Ga-site vacancy close to the Al2O3/In0.5Ga0.5As(001) interface (As-terminated substrate), depth 5.4 Å in In0.5Ga0.5As from interface 2, the lower (001) In0.5Ga0.5As face, As-terminated, in contact with Al2O3, bonded to 4 As by r²SCAN (remark: one site in one model; one charge is only metastable; the defect moves or rebonds away from this site; includes a wider rearrangement of the stack; the same calculation in HSE06 missed its lab check) => trap energy ET − EV for the -1/-2 transition, with respect to the In0.5Ga0.5As valence band 0.54 eV, trap energy ET − EV for the -1/-3 transition, with respect to the In0.5Ga0.5As valence band 0.50 eV